Simulation summary

Crystal & Symmetry & Case & Functional & Strain normal to the (001) plane [%] \\
\hline
strontium silver nickel arsenide (SrAgNiAs2) & I-4m2 & (001) biaxial strain, ε = -1% & GGA-PBEsol & 1.416 \\